| Formula | Symmetry | Method | E_form [eV atom⁻¹] |
|---|---|---|---|
| Al2B3N3P2 | I-4m2 | rSCAN | -0.48 |